{"compound": "bilayer of H-MoSTe (S-Mo-Te from the bottom) in AbA AcA stacking", "system": "sites labeled bottom to top, uppercase for anions and lowercase for cations", "method": "optB86b-vdW", "remark": "not checked against measurements; rough, as the gap is nearly or fully closed; sensitive to the choice of valence shells", "total energy relative to the AbA BaB configuration [meV per unit cell]": 81.21, "van der Waals gap (distance between facing atomic planes) [Å]": 3.802}